Simulation summary

Crystal; Space group; Case; Functional; Remark; Result
MgSi2O5; Ima2; -; HSEsol; -; theoretical VBM–CBM gap 6.6 eV
Cu2NaO4V(11-1) slab; C2/c; -; r2SCAN; -; surface energy σ 0.4 J m-2
NiMoO(PO4)2; Pnma; -; r2SCAN+U; the magnetic order is undecided; magnetic moment 0.2 μB/atom
MgN2V; P2/c; -; r2SCAN; -; mean atomic volume 9 A^3/atom
In3Ir2; P-3m1; -; r2SCAN+rVV10; -; E_f -0.2 eV atom⁻¹
CrFe2O4; P4122; -; r2SCAN+U; -; volumetric mass density 5.02 g/cm3
BaHgTe2; Pa-3; -; HSE06; -; theoretical minimum direct energy gap 2.88 eV
AsBr3Cd2Cs2; P-4m2; -; G0W0 with spin-orbit coupling; -; theoretical VBM–CBM gap 2.3 eV
LaO2Tl; R-3m; -; r2SCAN+rVV10; -; mean atomic volume 19 A^3/atom
Ni3Pd; P63/mmc; -; r2SCAN; -; "volumetric mass density 9.97 g/cm3; ΔE vs. competing phases 80 meV per atom; cohesive energy 4.44 eV atom⁻¹; electronic DOS g(EF) 1.28 per eV per atom"
B9C2N9(001) slab; Pm; -; r2SCAN; -; surface energy σ 0.1 J m-2
Mg8TiHg5Zn2; Pmm2; -; r2SCAN; -; magnetic moment 0.0 μB/atom
In2N2Zr; P-3m1; -; r2SCAN; -; theoretical minimum direct energy gap 1.12 eV
ZrGaGe2; Cmcm; -; r2SCAN; -; "volumetric mass density 6.96 g/cm3; cohesive energy 4.52 eV atom⁻¹; electronic DOS g(EF) 0.316 per eV per atom"
Mg4N2S; Fd-3m; -; HSE06; -; theoretical VBM–CBM gap 3.3 eV
Hf2ZrN2; R-3m; -; r2SCAN; -; mean atomic volume 14 A^3/atom
Al2GeMgSb4; I-42m; -; G0W0 from r2SCAN (with r2SCAN's spin-orbit coupling added); -; "theoretical lowest direct energy gap at the G0W0 level including spin–orbit interaction 1.52 eV; theoretical Eg,dir − Eg (G0W0+SOC) 0.44 eV"
Co3Fe4Pt; R-3m; -; r2SCAN; -; "current spin polarization P (majority minus minority) 82 %; smallest principal plasma frequency 6.36 eV; highest Drude plasma frequency along any direction 6.40 eV; product of bulk resistivity and electron mean free path 9.3 10⁻¹⁶ Ω m²; best-axis ρλ product 9.2 10⁻¹⁶ Ω m²; product of bulk resistivity and mean free path along the least favourable axis 9.6 10⁻¹⁶ Ω m²"
AlB3CaO7; Cmme; -; r2SCAN; -; ion-clamped dielectric constant (r²SCAN) 3.00
CrIrO48Sr6Ti5V11; P1; -; r2SCAN; -; magnetic moment 0.0 μB/atom
W4ZnZr(001) slab; P4/nmm; -; r2SCAN; -; surface energy σ 1.2 J m-2
wurtzite-stannite CdCu2GeS4; Pmn21; H interstitial defect (H_{i}); r2SCAN, against HSE06's band edges; -; "donor ionisation energy (EC − ED) 0.41 eV; energy separation between the deepest defect level and the nearest band edge 0.41 eV; acceptor ionization energy ΔEA from the valence band edge 1.27 eV; E_f(H_i⁺, EF = E_VBM) 0.86 eV"
HfZr2Ge3Sb2Te; P4/nmm; -; r2SCAN+rVV10; -; magnetic moment 0.0 μB/atom
BaGd7HfO16Sc7(010) slab; Cm; -; r2SCAN; -; surface energy σ 1.3 J m-2